First-principles data

crystal; space group; case; method; calculated smallest direct gap [eV]
Li₄BaBi₂; No. 166; (112̄0)-oriented surface, 12.1 Å film; DFT-HSE06; 1.107